Calculated properties

B at the coherent interface of Ir(111) with Ru(0001) (one solute atom per 0.77 nm², matched at 1:1 surface cells, rotated by 0°, Ru strained by 0.5% and 0.5%) was studied in RPBE (remark: not checked against measurements; an idealized interface, with no sites tried inside the Ru), where its segregation energy from an interstitial site in bulk Ir (negative if bound) (most stable site) equals -0.21 eV.
One H2O molecule in HfO₂ in non-crystalline form (at one cell's lowest site, centred 2.08 Å from the nearest atom of the undisturbed glass, closest contact H to O 1.43 Å) was studied in PBE0-D3(BJ) on r²SCAN+rVV10 geometries (remark: not checked against measurements; a learned potential made the glass; bonds of the glass change; for the intact gas, which may also react with the glass), where its solution energy (from the free gas, negative if bound) equals -0.80 eV.
Within HSE06, Ti at an interstitial site in As₂Se₃ (arsenic(III) selenide) [C2/m] (remark: a lower state may be missing; the guest may have taken a host atom's site; this method missed its lab check on levels) is found to have a zero phonon line (hole capture at charge +2) of 0.60 eV.
An In atom (bonded to 6 O; 3.45 Å from the defect) at interstitial H (charge -1; as H on metal; nearest metals Ga at 1.6 Å, Zn at 2.1 Å, Ga at 2.7 Å, Ga at 3.1 Å and Ga at 3.2 Å) in amorphous In-Ga-Zn oxide (In:Ga:Zn = 1:2:1) was studied in HSE06 on r²SCAN geometries (remark: such values missed their lab check, which had only other elements; a learned potential made the glass; usually not the lowest form at this charge; includes a lasting rearrangement of the glass), where its quadrupole coupling C_Q of ¹¹⁵In equals 258 MHz.
Within PBEsol at r²SCAN's lattice, C on N's site in beta-Si3N4 [P63/m] (charge 0, C3h symmetry) is found to have a mean distance from C to 3 Si neighbours (for the defect's C) of 1.804 Å.
Within RPBE, Ru incorporated on the Si sublattice in CoSi₂ (cobalt disilicide) [Fm3̄m] (remark: not checked against measurements) is found to have a formation energy relative to that of Ru's most stable site (extreme Co-rich limit, where a native defect costs no energy) of 0.79 eV, a formation energy relative to that of Ru's most stable site (extreme Si-rich limit, where a native defect costs no energy) of 1.67 eV and a formation energy relative to that of Ru's most stable site (chemical potentials midway between their two extremes) of 1.01 eV.
Within r²SCAN ΔSCF on HSE06 geometries, an N atom (bonded to 1 Al at 1.83 Å and 3 Ga at 1.94 to 1.96 Å; 1.1 Å into the Al0.25Ga0.75N from the interface at the N face (000-1) of Al0.25Ga0.75N) in a stack of Al₂O₃-covered Al₀.₂₅Ga₀.₇₅N(0001) (remark: atoms' shifts narrowly missed their lab check; one small model of the interface; the glass has partly ordered) is found to have a core-level N 1s binding-energy shift (relative to the mean line inside the Al0.25Ga0.75N) of 0.00 eV.
the P–Sc pair (neutral atoms, isolated) (lowest electronic state found, head-on collision, by centre-of-mass energy) was studied in scalar-relativistic PBE0 (remark: not checked against measurements), where its distance of closest approach (at 1 eV) equals 1.700 Å, its distance of closest approach (at 3 eV) equals 1.620 Å, its distance of closest approach (at 10 eV) equals 1.432 Å, its distance of closest approach (at 30 eV) equals 1.198 Å, its distance of closest approach (at 100 eV) equals 0.938 Å and its distance of closest approach (at 300 eV) equals 0.687 Å.
Within r²SCAN with a full core hole, an O atom (neighbours Ga at 1.90 Å (which has 4 O), In at 2.12 Å (5 O), In at 2.30 Å (5 O), In at 2.59 Å (6 O); 3.93 Å from the defect) at an O vacancy (charge +2; the missing O was bonded to 1 In, 1 Ga and 1 Zn; nearest metals In at 2.2 Å, Ga at 2.4 Å, Zn at 2.7 Å, Zn at 2.8 Å and In at 3.2 Å) in am-InGaZnO₄ (1 eV broadening, energy scale calibrated to ZnO's measured peak) (remark: not checked against measurements; a learned potential made the glass) is found to have a peak cross-section of the O K-edge absorption (1st of 2 peaks) of 1.42 Mb and a peak cross-section of the O K-edge absorption (2nd of 2 peaks) of 0.79 Mb.
the nucleophilic cleavage by F⁻ of the Si–N bond in the Si(NH₂)₃-NH₂ cluster model of Si3N4 in aqueous media (3 further explicit waters, etchant at 1 mol/L, associative path) was studied in r²SCAN-D4/SMD//B3LYP-D4 (remark: this method missed its lab check), where its Gibbs energy of the product complex relative to the separated reactants (25 °C) equals -11.8 kJ/mol.
Within PBEsol, S migration by the interstitial mechanism in alpha-Al2O3 [R-3c] (path: the lowest for long-range travel, charge +2) (remark: a rival form or path lies close; not checked against measurements) is found to have a lowest principal value of the saddle's elastic dipole less the ground state's orientation average (positive if it expands the crystal) of -8.8 eV, a middle principal value of the saddle's elastic dipole less the ground state's orientation average (positive if it expands the crystal) of -0.8 eV and a highest principal value of the saddle's elastic dipole less the ground state's orientation average (positive if it expands the crystal) of 22.3 eV.
The reaction O-H* + Ru(EtCp)2 → O-Ru(EtCp)* + EtCpH (Ru(EtCp)2 = bis(ethylcyclopentadienyl)ruthenium) at a full inhibitor layer of (dimethylamino)trimethylsilane (bound by SiMe3(NMe2) + H* → SiC3H9* + C2H7N; 3.9 per nm²), less one molecule per cell, on amorphous Ta₂O₅ with 4.7 OH per 100 Å² of surface (1.27 nm² cell) was studied in r²SCAN+rVV10 (remark: not checked against measurements; crowded by its periodic images; one patch of a glass that a learned potential made; the slab has a lower form), where its activation barrier (from the adsorbed state) equals 2.56 eV.